{"compound": "an O vacancy near the interface of Al2O3 on In0.5Ga0.5As(110)", "system": "4.2 Å into the amorphous Al2O3 from interface 2, the lower (110) face of In0.5Ga0.5As against Al2O3, at a site bonded to 3 Al", "method": "TASK", "remark": "one site in one model; one charge is only metastable; includes a wider rearrangement of the stack; a lower structure may be missing; the same calculation in HSE06 missed its lab check", "(+2/+1) charge transition level above the VBM of In₀.₅Ga₀.₅As [eV]": 1.16}
{"compound": "the reaction HCOOH* → HCOO* + H* on Ru(0001) precovered with 5.9 CO per nm²", "system": "1.02 nm² cell", "method": "harmonic transition-state theory on optB88-vdW//rev-vdW-DF2", "remark": "the same calculation in rev-vdW-DF2 missed its lab check on clean surfaces' barriers; any barrier to entering the layer is left out", "common logarithm of the reaction probability per surface collision from the gas phase at 300 °C, layer blocking not included": 0.0}
{"compound": "zinc(II) selenide", "system": "point defect N_Se, in the q = -1 charge state", "method": "r²SCAN", "N–Zn interatomic distance (4 closest Zn neighbours) [Å]": 1.96, "N–Zn stretching force constant for the 4 nearest Zn neighbors [eV/Å²]": 7.6}
{"compound": "(La, Ta)-codoped t-ZrO₂ (P42/nmc) with dopants on 6.25% and 6.25% of cation sites, respectively", "system": "film constrained in plane to the (001) net of the polar phase, biaxially strained by +2%, own lowest-energy orientation, alloy modeled by one Zr₂₈La₂Ta₂O₆₄ SQS", "method": "DFT-LDA", "remark": "the same calculation in r2SCAN+rVV10 missed its lab check; the tetragonal cell is distorted, and is tetragonal only on average", "energy difference from the polar Pca2_1 film, E − E_film(Pca2_1) [meV per formula unit]": 9.2}
{"compound": "gas-phase dissociation ScCl2(OiPr) → ScCl(OiPr) + Cl", "method": "CCSD(T)//ωB97X-D3(BJ)", "remark": "not checked against measurements", "BDE at 0 K [eV]": 5.31}
{"compound": "surface step Si₃H₈* + Cl* → SiH₃SiH₂SiH₂* + HCl* on the Si-terminated Mo₃Si(110) surface carrying 8.9 preadsorbed Cl per nm²", "system": "1.35 nm² surface supercell", "method": "harmonic transition-state theory on RPBE//rev-vdW-DF2", "remark": "the surface itself rearranges; the layer rearranges into a higher form than its reference, and a lower one may exist; an adsorbed state may be short-lived; the barrier may be too high, as the path starts above the reactants' lowest state", "common logarithm of the rate constant of the back reaction in s⁻¹ per site, at 300 °C and unit coverages": -29.2}
{"compound": "zircon-type ZrSiO₄", "system": "point defect Y_Zr, charge 0, spin 1/2, about C1 symmetry, nucleus: Si with 4 O at 1.61 to 1.66 Å, 2.93 Å from the atom with the most spin", "method": "DD-PBE0 on HSE06 geometries", "remark": "the defect's images may have set the spin's place", "Voronoi spin population of the atom [electrons]": -0.004}
{"compound": "a-InGaO (In:Ga = 3:1)", "system": "O atom (bonded to 4 In at 2.14 to 2.32 Å), pristine, quenched model 8", "method": "r2SCAN with semicore states", "remark": "such values missed their lab check; a learned potential made the glass", "¹⁷O quadrupolar coupling constant C_Q [MHz]": -1.32}